Calculated properties

DD-r2SCANH with spin-orbit coupling gives NaGeN in P63mc a DD-r2SCANH minimum direct gap minus fundamental gap of 0.42 eV.

DD-r2SCANH with spin-orbit coupling predicts that LiYS2 in R-3m, rhombohedral has a DD-r2SCANH minimum direct gap minus fundamental gap of 1.12 eV.